compound & space group & theory & result & experiment \\
\hline
CuPt$_{3}$O$_{4}$ & Pmmm, No. 47 & DFT (r2SCAN) & density 11.93 g/cm³; energy above competing phases 64 meV/atom; cohesive energy 4.56 eV/atom; states at Fermi level 0.37 per eV per atom & - \\
TaSe$_{2}$ & P-3, No. 147 & r²SCAN+rVV10 & density 8.33 g/cm³; energy above competing phases 9 meV/atom; cohesive energy 5.51 eV/atom; states at Fermi level 0.06 per eV per atom & TaSe2 (α): density = 8.6 g/cm³ \\
LiCuO$_{2}$ & P-1, No. 2 & r²SCAN+U & density 4.64 g/cm³; energy above competing phases 20 meV/atom & - \\
Ho$_{14}$Si$_{3}$As$_{13}$ & P-3m1, No. 164 & DFT (r2SCAN) & density 7.96 g/cm³; energy above competing phases 37 meV/atom; states at Fermi level 0.12 per eV per atom & - \\